Relaxed structures from a DFT study of a C vacancy near the interface of SiO2 on the polar faces of 4H-SiC (model 3)

They can include metastable forms and reference structures, such as a clean host or a free molecule. Learned potentials proposed many of the starting structures, and made any amorphous part.

A periodic cell (C90H8O62Si119), relaxed in r2SCAN:
279
Lattice="11.0972 0 0 -0.4268 11.089 0 -0.2774 0.1456 26.3739" pbc="T T T"
C 4.131 4.49 0.606
C 3.287 7.483 0.568
C 0.099 0.041 0.653
C 4.971 1.495 0.696
C 1.959 2.189 0.72
C 10.14 3.073 0.653
C 7.134 3.662 0.731
C 1.152 5.236 0.723
C 5.48 9.63 0.72
C 9.264 6 0.791
C 6.31 6.692 0.769
C 0.31 8.173 0.773
C 8.471 9.134 0.803
C 2.414 10.39 0.832
Si 9.793 1.256 0.975
Si 3.702 2.751 1.228
Si 2.867 5.742 1.246
Si 0.727 3.51 1.3
Si 8.831 4.244 1.32
Si 5.853 4.943 1.325
Si 8.001 7.264 1.346
Si 5.003 7.924 1.319
Si 4.157 10.86 1.292
Si 6.66 1.869 1.397
Si -0.122 6.459 1.354
Si 2.017 8.644 1.352
Si 10.225 9.478 1.376
Si 7.045 10.338 1.441
Si 1.629 0.545 1.577
C 9.665 1.257 3.054
C 3.7 2.757 3.159
C 0.724 3.495 3.194
C 8.837 4.232 3.206
C 5.841 4.972 3.206
C 2.867 5.725 3.164
C -0.117 6.457 3.237
C 7.997 7.225 3.227
C 4.989 7.93 3.209
C 2.021 8.657 3.244
C 4.145 10.88 3.208
C 6.674 2.009 3.257
C 10.16 9.431 3.257
C 7.129 10.154 3.286
C 1.589 0.538 3.37
Si 0.265 1.781 3.829
Si 8.412 2.494 3.798
Si 5.404 3.256 3.837
Si 2.434 3.994 3.812
Si 10.546 4.732 3.843
Si 7.56 5.474 3.831
Si 4.562 6.206 3.834
Si 8.854 10.656 3.835
Si 6.265 0.288 3.894
Si 3.315 1.045 3.876
Si 1.591 6.938 3.859
Si 9.71 7.7 3.864
Si 6.699 8.423 3.861
Si 3.719 9.159 3.861
Si 0.748 9.883 3.922
C 0.285 1.779 5.735
C 8.418 2.501 5.711
C 5.415 3.255 5.731
C 2.437 3.995 5.719
C 10.552 4.736 5.738
C 7.559 5.471 5.728
C 4.564 6.21 5.73
C 8.85 10.649 5.741
C 6.271 0.285 5.769
C 3.303 1.041 5.763
C 1.591 6.946 5.754
C 9.701 7.694 5.758
C 6.699 8.418 5.751
C 3.717 9.166 5.756
C 0.742 9.896 5.798
Si 6.703 2.019 6.348
Si 8.845 4.234 6.343
Si 1.581 0.551 6.383
Si 9.691 1.279 6.367
Si 3.715 2.77 6.367
Si 0.732 3.504 6.362
Si 5.846 4.981 6.351
Si 2.864 5.714 6.37
Si -0.115 6.461 6.379
Si 7.99 7.194 6.367
Si 4.992 7.929 6.375
Si 2.018 8.664 6.403
Si 10.123 9.415 6.397
Si 7.139 10.142 6.37
Si 4.141 10.887 6.389
C 9.698 1.276 8.247
C 6.704 2.017 8.231
C 3.712 2.768 8.249
C 8.853 4.242 8.229
C 5.846 4.983 8.237
C 1.581 0.552 8.283
C 0.74 3.505 8.258
C 2.863 5.719 8.262
C -0.11 6.469 8.272
C 7.997 7.197 8.251
C 4.99 7.929 8.262
C 2.014 8.67 8.294
C 10.126 9.416 8.293
C 7.141 10.135 8.257
C 4.139 10.887 8.268
Si 7.139 3.75 8.835
Si 10.969 0.054 8.924
Si 7.991 0.779 8.859
Si 4.984 1.534 8.87
Si 2.018 2.278 8.913
Si 10.127 2.998 8.869
Si 4.134 4.486 8.886
Si 1.16 5.232 8.906
Si 9.281 5.973 8.879
Si 6.291 6.709 8.87
Si 3.286 7.434 8.922
Si 0.309 8.191 8.941
Si 8.427 8.911 8.919
Si 5.426 9.654 8.884
Si 2.433 10.399 8.913
C 7.986 0.768 10.733
C 7.146 3.754 10.7
C 6.3 6.713 10.749
C 10.964 0.062 10.838
C 4.977 1.534 10.754
C 2.025 2.286 10.825
C 10.13 2.99 10.752
C 4.128 4.488 10.78
C 1.158 5.238 10.81
C 9.3 5.98 10.767
C 3.28 7.431 10.833
C 8.439 8.902 10.834
C 5.424 9.648 10.768
C 2.433 10.405 10.809
C 0.317 8.207 10.865
Si 6.705 2.02 11.283
Si 8.864 4.244 11.316
Si 5.858 4.983 11.309
Si 1.586 0.558 11.441
Si 9.65 1.291 11.426
Si 0.72 3.514 11.415
Si 8.007 7.157 11.439
Si 5.005 7.918 11.393
Si 7.137 10.136 11.386
Si 4.151 10.889 11.388
Si 3.742 2.778 11.466
Si 2.854 5.7 11.476
Si -0.104 6.476 11.466
Si 2.03 8.696 11.494
Si 10.132 9.436 11.517
C 6.7 2 13.093
C 8.893 4.258 13.14
C 5.842 4.989 13.125
C 1.589 0.592 13.327
C 0.693 3.522 13.298
C 5.013 7.885 13.268
C 7.124 10.113 13.26
C 4.171 10.886 13.271
C 9.598 1.303 13.354
C 3.776 2.785 13.446
C 2.852 5.679 13.439
C -0.076 6.491 13.39
C 8.012 7.114 13.369
C 2.065 8.725 13.432
C 10.14 9.464 13.485
Si 6.304 0.335 13.765
Si 0.223 1.799 13.849
Si 6.725 8.358 13.848
Si 3.345 1.029 13.917
Si 8.268 2.656 13.863
Si 5.631 3.302 13.892
Si 10.499 4.765 13.9
Si 7.52 5.268 13.887
Si 4.621 6.143 13.867
Si 2.374 3.917 14.045
Si 1.639 6.998 14.041
Si 9.701 7.687 14.023
Si 3.839 9.165 13.967
Si 8.761 10.665 14
Si 0.794 9.997 14.077
C 7.147 3.73 15.113
O 6.412 0.549 15.382
O 3.413 0.859 15.542
O 0.076 1.87 15.464
O 10.204 4.842 15.536
O 4.856 5.948 15.479
H 9.687 7.655 15.506
O 6.689 8.268 15.475
O 4.208 9.153 15.601
O 8.435 10.686 15.634
O 2.038 3.638 15.681
O 1.779 7.194 15.679
O 1.016 10.245 15.725
H 7.153 3.721 16.198
Si 7.083 11.115 16.445
Si 1.004 2.648 16.529
Si 5.533 8.76 16.5
Si 2.402 0.174 16.602
Si 10.52 4.895 17.122
Si 4.722 6.051 17.077
Si 1.885 6.753 17.234
O 1.696 1.447 17.347
O 6.282 9.967 17.287
O 7.873 1.243 17.422
O 0 3.435 17.526
O 0.605 5.878 17.519
O 3.189 5.853 17.492
O 5.198 7.545 17.514
O 5.549 4.881 17.801
O 2.755 10.555 17.815
O 9.349 5.509 18.067
O 1.876 7.86 18.415
Si 7.63 1.688 18.933
O 7.096 3.211 19.028
Si 5.779 4.133 19.214
O 10.572 7.666 19.448
Si 2.651 10.55 19.431
Si 9.678 6.294 19.479
O 4.524 3.204 19.642
O 6.559 0.707 19.673
O 9.052 1.574 19.697
Si 0.98 8.229 19.728
O 3.913 9.639 19.905
O 1.235 9.838 19.857
O 3.152 0.952 20.082
O 8.24 6.718 20.056
O 6.036 5.258 20.343
O 10.459 5.21 20.41
O 5.962 7.918 20.509
Si 3.922 2.204 20.778
Si 6.826 6.588 20.81
Si 4.852 8.971 21.038
O 1.441 7.623 21.172
Si 6.358 0.633 21.292
Si 9.179 1.607 21.302
O 5.125 1.598 21.688
O 10.254 0.516 21.823
O 2.973 3.057 21.766
O 9.61 3.074 21.762
Si 10.407 4.463 21.84
O 5.636 10.202 21.769
O 7.724 1.213 21.934
O 3.898 8.152 22.038
O 2.901 5.709 22.088
Si 2.564 7.285 22.291
O 7.126 6.412 22.396
O 0.763 4.215 22.468
Si 2.365 4.279 22.627
O 9.58 5.399 22.843
O 8.879 9.608 23.247
Si 9.694 11.008 23.312
Si 8.241 5.982 23.477
O 2.137 7.614 23.855
O 0.06 10.977 24.006
O 9.284 0.921 24.243
O 2.754 4.208 24.211
O 8.749 7.274 24.298
Si 8.161 8.751 24.417
O 6.553 8.632 24.53
O 7.66 4.987 24.585
O 5.292 3.97 24.661
O 4.119 9.122 24.697
O 7.387 2.416 24.781
O 4.184 6.383 24.767
Si 3.292 7.742 25.041
O 6.372 11.097 25.008
Si 3.977 4.796 25.117
Si 8.072 1.049 25.309
Si 6.789 3.81 25.257
Si 5.538 9.697 25.271
Si 0.921 0.364 25.489
O 1.422 1.952 25.664
O 8.613 9.484 25.785
O 1.832 10.522 25.763
H 9.907 3.364 25.937
H 4.754 1.626 25.974
H 0.824 5.385 25.997
H 6.05 6.838 26.049
H 0.042 8.322 26.049
H 9.023 6.156 26.077

A periodic cell (C90H8O62Si119, charge +3, net moment 1 μB), relaxed in r2SCAN:
279
Lattice="11.0972 0 0 -0.4268 11.089 0 -0.2774 0.1456 26.3739" pbc="T T T"
C 4.124 4.501 0.583
C 3.275 7.487 0.569
C 0.06 0.04 0.719
C 5.018 1.518 0.655
C 1.961 2.184 0.725
C 10.112 3.006 0.69
C 7.142 3.773 0.653
C 1.15 5.223 0.716
C 6.316 6.717 0.731
C 5.51 9.662 0.652
C 9.3 5.977 0.764
C 0.337 8.174 0.764
C 8.527 9.019 0.769
C 2.421 10.406 0.814
Si 3.706 2.776 1.223
Si 2.864 5.744 1.248
Si 9.958 1.293 1.325
Si 6.632 2.122 1.315
Si 0.742 3.51 1.321
Si 8.85 4.26 1.309
Si 5.83 5 1.294
Si -0.101 6.461 1.348
Si 8.027 7.205 1.327
Si 5.002 7.931 1.288
Si 4.181 10.884 1.275
Si 2.032 8.652 1.357
Si 10.245 9.438 1.397
Si 7.148 10.101 1.388
Si 1.657 0.548 1.607
C 3.725 2.762 3.143
C 9.724 1.269 3.174
C 6.739 2.01 3.162
C 0.748 3.499 3.205
C 8.859 4.24 3.191
C 5.861 4.985 3.174
C 2.885 5.732 3.158
C -0.094 6.461 3.229
C 8.019 7.222 3.206
C 5.011 7.944 3.177
C 2.041 8.667 3.241
C 7.172 10.178 3.22
C 4.171 10.89 3.178
C 10.181 9.424 3.263
C 1.62 0.542 3.39
Si 6.291 0.295 3.842
Si 8.444 2.524 3.822
Si 5.426 3.271 3.809
Si 2.462 4.008 3.819
Si 7.579 5.479 3.826
Si 4.58 6.218 3.823
Si 6.719 8.417 3.841
Si 3.349 1.05 3.88
Si 0.339 1.8 3.903
Si 10.571 4.743 3.85
Si 1.613 6.945 3.861
Si 9.732 7.693 3.87
Si 3.741 9.167 3.852
Si 0.774 9.882 3.937
Si 8.893 10.639 3.869
C 6.305 0.295 5.722
C 8.441 2.51 5.71
C 5.449 3.254 5.698
C 2.466 3.999 5.716
C 10.577 4.74 5.737
C 7.583 5.477 5.715
C 4.59 6.217 5.713
C 1.615 6.951 5.749
C 6.726 8.43 5.724
C 3.743 9.174 5.741
C 8.873 10.648 5.747
C 3.333 1.045 5.757
C 0.322 1.787 5.77
C 9.724 7.695 5.754
C 0.765 9.9 5.803
Si 6.728 2.021 6.342
Si 8.869 4.245 6.348
Si 5.871 4.986 6.34
Si 1.616 0.55 6.401
Si 9.716 1.284 6.376
Si 3.744 2.773 6.362
Si 0.762 3.517 6.379
Si 2.891 5.721 6.369
Si -0.09 6.465 6.383
Si 8.014 7.201 6.361
Si 5.016 7.936 6.365
Si 2.045 8.667 6.405
Si 10.149 9.413 6.408
Si 7.16 10.149 6.365
Si 4.174 10.892 6.378
C 9.719 1.28 8.247
C 6.725 2.018 8.219
C 3.739 2.772 8.239
C 8.875 4.247 8.225
C 5.867 4.984 8.223
C 8.017 7.203 8.241
C 5.014 7.932 8.249
C 7.161 10.139 8.247
C 1.609 0.554 8.288
C 0.766 3.513 8.263
C 2.887 5.723 8.256
C -0.086 6.475 8.269
C 2.04 8.674 8.29
C 10.148 9.419 8.293
C 4.167 10.891 8.254
Si 7.161 3.751 8.83
Si 10.994 0.056 8.929
Si 8.013 0.78 8.86
Si 5.009 1.534 8.868
Si 2.046 2.282 8.917
Si 10.152 3.002 8.871
Si 4.158 4.487 8.885
Si 1.186 5.238 8.911
Si 9.305 5.978 8.878
Si 6.313 6.71 8.865
Si 3.311 7.436 8.921
Si 0.335 8.194 8.945
Si 8.448 8.914 8.919
Si 5.449 9.654 8.883
Si 2.463 10.4 8.916
C 8.003 0.769 10.729
C 4.994 1.536 10.75
C 10.149 2.993 10.749
C 7.162 3.756 10.691
C 6.319 6.716 10.741
C -0.113 0.067 10.836
C 2.046 2.291 10.821
C 4.146 4.491 10.776
C 1.177 5.244 10.807
C 9.319 5.985 10.761
C 3.299 7.435 10.827
C 8.457 8.906 10.83
C 5.443 9.65 10.764
C 2.456 10.409 10.806
C 0.337 8.213 10.862
Si 6.719 2.027 11.288
Si 8.875 4.252 11.314
Si 5.872 4.99 11.312
Si 1.604 0.565 11.447
Si 9.662 1.297 11.435
Si 0.737 3.522 11.419
Si 8.02 7.163 11.444
Si 5.02 7.922 11.398
Si 7.15 10.141 11.396
Si 4.169 10.896 11.398
Si 3.76 2.785 11.476
Si 2.87 5.707 11.483
Si -0.088 6.484 11.473
Si 2.049 8.703 11.5
Si 10.147 9.442 11.525
C 6.719 1.999 13.095
C 8.91 4.255 13.132
C 5.861 4.989 13.125
C 1.609 0.594 13.324
C 0.711 3.522 13.292
C 5.03 7.881 13.266
C 7.143 10.11 13.265
C 4.194 10.886 13.276
C 9.615 1.301 13.353
C 3.797 2.785 13.448
C 2.867 5.678 13.435
C -0.058 6.492 13.387
C 8.033 7.11 13.367
C 2.084 8.728 13.426
C 10.158 9.465 13.48
Si 6.322 0.338 13.789
Si 3.36 1.03 13.932
Si 0.238 1.804 13.858
Si 8.276 2.667 13.879
Si 5.647 3.307 13.906
Si 10.512 4.767 13.904
Si 7.534 5.271 13.901
Si 4.631 6.143 13.881
Si 6.737 8.355 13.863
Si 9.716 7.691 14.035
Si 3.855 9.167 13.979
Si 8.775 10.666 14.017
Si 2.387 3.922 14.059
Si 1.654 7.006 14.05
Si 0.809 10.002 14.084
C 7.161 3.74 15.12
O 6.456 0.566 15.398
O 3.428 0.846 15.548
O 0.088 1.875 15.464
O 10.189 4.822 15.52
O 4.857 5.934 15.483
H 9.701 7.658 15.515
O 6.699 8.249 15.482
O 4.228 9.151 15.601
O 8.456 10.679 15.643
O 2.048 3.64 15.679
O 1.789 7.213 15.675
O 1.019 10.251 15.72
H 7.166 3.734 16.206
Si 1.012 2.652 16.54
Si 5.544 8.744 16.513
Si 7.11 11.105 16.474
Si 2.406 0.171 16.612
Si 10.499 4.886 17.112
Si 4.701 6.039 17.087
Si 1.862 6.759 17.235
O 1.709 1.45 17.346
O 6.294 9.952 17.29
O 7.916 1.202 17.48
O 0.002 3.439 17.523
O 0.567 5.895 17.475
O 3.163 5.854 17.483
O 5.193 7.53 17.516
O 5.51 4.857 17.804
O 2.734 10.528 17.82
O 9.305 5.489 18.027
O 1.835 7.851 18.423
Si 7.602 1.668 18.974
O 7.032 3.175 19.023
Si 5.719 4.099 19.216
Si 9.618 6.27 19.443
O 10.505 7.644 19.42
Si 2.582 10.527 19.435
O 4.462 3.17 19.637
O 6.548 0.667 19.712
Si 0.904 8.22 19.712
O 8.991 1.621 19.81
O 1.155 9.829 19.838
O 3.835 9.615 19.935
O 8.175 6.679 20.022
O 3.07 0.931 20.076
O 5.974 5.216 20.356
O 10.414 5.166 20.351
O 5.878 7.876 20.522
Si 3.851 2.173 20.767
Si 6.766 6.555 20.784
Si 4.772 8.931 21.054
O 1.348 7.62 21.167
Si 6.278 0.589 21.315
Si 9.032 1.72 21.409
O 5.037 1.547 21.688
O 2.925 3.032 21.773
Si 10.351 4.497 21.814
O 5.571 10.154 21.792
O 9.362 3.22 21.867
O 10.135 0.723 22.043
O 7.606 1.209 22.036
O 2.783 5.688 22.098
O 3.811 8.12 22.067
Si 2.459 7.267 22.28
O 0.681 4.113 22.444
O 7.107 6.396 22.374
Si 2.282 4.24 22.61
O 9.674 5.588 22.783
O 8.725 9.661 23.238
Si 8.274 6.011 23.402
Si 9.514 11.059 23.433
O 2.004 7.581 23.858
O -0.121 10.997 24.11
O 2.692 4.187 24.209
O 8.671 7.284 24.309
Si 8.064 8.741 24.389
O 9.056 0.804 24.541
O 7.788 4.928 24.491
O 6.456 8.637 24.51
O 5.277 4.118 24.597
O 7.177 2.453 24.697
O 3.946 9.116 24.686
O 5.93 11.122 24.682
O 4.097 6.409 24.753
Si 3.159 7.721 25.02
Si 7.575 0.991 25.09
Si 3.908 4.825 25.075
Si 6.759 3.922 25.169
Si 5.372 9.657 25.167
Si 0.861 0.391 25.526
O 1.372 1.969 25.687
O 8.554 9.442 25.763
O 1.773 10.548 25.766
H 4.732 1.67 25.932
H 9.903 3.163 25.968
H 0.823 5.364 25.99
H 9.057 6.141 26.048
H 6.05 6.857 26.01
H 0.057 8.331 26.04

A periodic cell (C90H8O62Si119), relaxed in r2SCAN:
279
Lattice="11.0972 0 0 -0.4268 11.089 0 -0.2774 0.1456 26.3739" pbc="T T T"
C 4.116 4.508 0.606
C 3.313 7.495 0.56
C 5.602 9.755 0.587
C 0.153 0.013 0.742
C 4.936 1.553 0.679
C 10.071 2.897 0.728
C 7.12 3.677 0.65
C 1.149 5.19 0.737
C 6.342 6.715 0.715
C 1.956 2.194 0.767
C 9.301 5.938 0.776
C 0.361 8.144 0.785
C 8.54 9.054 0.794
C 2.472 10.395 0.833
Si 3.692 2.775 1.246
Si 5.086 8.009 1.237
Si 9.795 1.075 1.319
Si 6.667 1.884 1.324
Si 0.686 3.456 1.329
Si 8.835 4.189 1.298
Si 5.862 4.973 1.278
Si 2.867 5.748 1.255
Si 8.055 7.245 1.302
Si 7.364 10.574 1.318
Si 4.23 10.899 1.251
Si -0.099 6.434 1.358
Si 2.057 8.654 1.354
Si 10.27 9.436 1.397
Si 1.686 0.537 1.622
C 5.048 7.984 3.145
C 6.726 2.054 3.229
C 3.737 2.784 3.168
C 0.759 3.509 3.222
C 8.863 4.242 3.196
C 5.879 5.003 3.167
C 2.903 5.752 3.163
C -0.081 6.466 3.242
C 8.042 7.243 3.195
C 2.068 8.677 3.244
C 7.218 10.237 3.209
C 4.205 10.91 3.18
C 9.775 1.293 3.251
C 10.208 9.441 3.278
C 1.647 0.555 3.411
Si 6.335 0.325 3.842
Si 8.456 2.517 3.829
Si 5.454 3.284 3.816
Si 2.472 4.021 3.815
Si 10.575 4.743 3.846
Si 7.597 5.499 3.806
Si 4.612 6.251 3.79
Si 6.765 8.492 3.786
Si 3.775 9.194 3.832
Si 3.377 1.064 3.878
Si 0.341 1.809 3.914
Si 1.628 6.96 3.856
Si 9.748 7.714 3.86
Si 0.796 9.898 3.936
Si 8.913 10.676 3.88
C 6.323 0.311 5.743
C 8.457 2.527 5.736
C 5.457 3.284 5.721
C 2.48 4.021 5.725
C 10.589 4.752 5.746
C 7.598 5.496 5.714
C 4.611 6.243 5.701
C 6.749 8.457 5.706
C 3.764 9.192 5.738
C 3.357 1.062 5.769
C 0.355 1.804 5.795
C 1.631 6.968 5.753
C 9.742 7.71 5.757
C 0.787 9.916 5.814
C 8.899 10.66 5.775
Si 6.742 2.042 6.342
Si 8.88 4.259 6.345
Si 5.886 5.008 6.333
Si 8.027 7.223 6.343
Si 5.043 7.96 6.344
Si 1.639 0.568 6.401
Si 9.739 1.301 6.378
Si 3.761 2.794 6.362
Si 0.779 3.531 6.38
Si 2.912 5.742 6.356
Si -0.076 6.479 6.374
Si 2.067 8.685 6.396
Si 10.168 9.429 6.406
Si 7.182 10.168 6.36
Si 4.198 10.91 6.375
C 6.739 2.035 8.232
C 3.752 2.788 8.25
C 8.889 4.264 8.234
C 5.883 5.005 8.228
C 8.032 7.22 8.239
C 5.034 7.95 8.246
C 1.628 0.567 8.3
C 9.737 1.296 8.261
C 0.782 3.53 8.274
C 2.906 5.74 8.257
C -0.07 6.489 8.272
C 2.058 8.688 8.293
C 10.168 9.432 8.302
C 7.178 10.155 8.256
C 4.183 10.905 8.263
Si 7.173 3.769 8.829
Si -0.088 0.072 8.925
Si 8.027 0.797 8.857
Si 5.022 1.551 8.866
Si 2.06 2.297 8.914
Si 10.165 3.02 8.87
Si 4.173 4.505 8.879
Si 1.202 5.255 8.904
Si 9.317 5.995 8.87
Si 6.328 6.729 8.858
Si 3.331 7.454 8.91
Si 0.351 8.209 8.938
Si 8.463 8.93 8.912
Si 5.466 9.671 8.878
Si 2.479 10.415 8.913
C 8.018 0.783 10.736
C 7.176 3.769 10.699
C 6.334 6.729 10.744
C -0.097 0.078 10.843
C 5.01 1.547 10.757
C 2.061 2.301 10.829
C 10.164 3.008 10.755
C 4.162 4.503 10.781
C 1.193 5.256 10.812
C 9.333 5.998 10.763
C 3.317 7.447 10.829
C 8.471 8.919 10.834
C 5.46 9.662 10.77
C 2.472 10.418 10.813
C 0.353 8.222 10.866
Si 6.737 2.035 11.282
Si 8.894 4.261 11.305
Si 5.89 5 11.305
Si 1.623 0.572 11.437
Si 9.683 1.306 11.423
Si 0.756 3.53 11.408
Si 8.039 7.173 11.431
Si 5.04 7.932 11.389
Si 7.171 10.152 11.386
Si 4.187 10.903 11.388
Si 3.776 2.792 11.463
Si 2.888 5.717 11.469
Si -0.072 6.492 11.458
Si 2.066 8.709 11.488
Si 10.164 9.45 11.51
C 6.73 2.013 13.098
C 8.918 4.27 13.132
C 5.87 5.003 13.127
C 1.622 0.602 13.325
C 0.725 3.532 13.296
C 5.042 7.896 13.271
C 7.154 10.126 13.269
C 4.204 10.897 13.278
C 9.628 1.316 13.357
C 2.878 5.693 13.441
C -0.051 6.501 13.386
C 8.041 7.126 13.367
C 2.093 8.735 13.433
C 3.807 2.796 13.455
C 10.166 9.475 13.483
Si 6.335 0.349 13.77
Si 0.256 1.808 13.841
Si 6.754 8.367 13.846
Si 3.375 1.037 13.919
Si 8.299 2.67 13.859
Si 5.661 3.316 13.892
Si 10.527 4.771 13.881
Si 7.551 5.283 13.881
Si 4.645 6.153 13.865
Si 2.404 3.931 14.041
Si 1.659 7.01 14.035
Si 9.728 7.698 14.017
Si 3.865 9.175 13.963
Si 8.792 10.679 14.001
Si 0.817 10.006 14.064
C 7.178 3.746 15.114
O 6.445 0.566 15.396
O 3.436 0.848 15.549
O 0.116 1.87 15.459
O 10.222 4.822 15.519
O 4.853 5.941 15.487
H 9.714 7.662 15.502
O 6.714 8.267 15.478
O 4.226 9.152 15.605
O 8.466 10.703 15.647
O 2.069 3.654 15.686
O 1.763 7.206 15.683
O 1.013 10.252 15.718
H 7.185 3.744 16.2
Si 7.105 11.1 16.448
Si 1.038 2.655 16.52
Si 5.549 8.748 16.493
Si 2.401 0.173 16.589
Si 10.517 4.865 17.1
Si 4.694 6.055 17.076
Si 1.844 6.762 17.232
O 1.725 1.456 17.349
O 6.296 9.956 17.291
O 7.88 1.192 17.496
O 0.024 3.423 17.524
O 0.568 5.879 17.518
O 3.162 5.886 17.507
O 5.208 7.536 17.514
O 5.472 4.863 17.835
O 2.701 10.521 17.821
O 9.312 5.424 18.038
O 1.798 7.846 18.439
Si 7.53 1.656 18.967
O 6.959 3.15 19.06
Si 5.654 4.099 19.237
Si 2.518 10.502 19.423
Si 9.589 6.199 19.458
O 10.478 7.574 19.459
O 6.507 0.641 19.737
O 4.402 3.156 19.663
Si 0.868 8.188 19.732
O 1.091 9.81 19.835
O 8.882 1.559 19.858
O 3.772 9.592 19.934
O 8.129 6.618 19.985
O 3.022 0.901 20.09
O 10.325 5.083 20.407
O 5.929 5.185 20.398
O 5.853 7.848 20.437
Si 3.765 2.163 20.782
Si 6.735 6.537 20.781
Si 4.716 8.843 21.006
O 1.315 7.626 21.194
Si 6.136 0.501 21.288
Si 9.058 1.628 21.429
O 4.977 1.521 21.692
O 5.515 10.076 21.747
O 2.847 2.998 21.797
O 10.119 0.565 21.945
O 9.313 3.108 21.927
Si 10.271 4.436 21.883
O 3.801 7.997 22.003
O 2.663 5.635 22.081
O 7.508 1.102 22.175
Si 2.418 7.222 22.313
O 7.072 6.452 22.36
O 0.601 4.042 22.489
Si 2.206 4.203 22.672
O 9.536 5.481 22.831
O 8.929 9.526 23.217
Si 9.607 10.97 23.418
Si 8.166 6.016 23.46
O 2.022 7.583 23.867
Si 7.406 1.069 23.966
O -0.068 11.114 24.109
O 2.633 4.175 24.235
O 8.933 0.725 24.282
O 8.662 7.258 24.329
O 7.209 2.534 24.435
Si 8.16 8.756 24.438
O 5.778 11.197 24.371
O 7.573 5.007 24.527
O 6.555 8.793 24.451
O 5.183 3.985 24.62
O 4.035 9.05 24.61
O 4.077 6.35 24.712
Si 3.209 7.707 25.043
Si 3.874 4.783 25.127
Si 5.401 9.745 25.134
Si 6.686 3.854 25.201
Si 0.903 0.402 25.593
O 1.409 1.981 25.705
O 8.689 9.453 25.765
O 1.828 10.553 25.762
H 4.705 1.68 25.958
H 9.828 3.063 26.003
H 0.815 5.345 26.011
H 6.095 6.855 25.993
H 9.087 6.102 26.063
H 0.076 8.311 26.061
